Simulation summary

| Formula | System | Method | Distance of the aluminum atom from its nominal lattice position [Å] |
|---|---|---|---|
| gallium phosphide | Al incorporated on the Ga sublattice (Al_Ga), uncharged | r²SCAN | 0.00 |
| rutile tin dioxide | Al incorporated on the Sn sublattice (Al_Sn), charge state -1 | r²SCAN | 0.00 |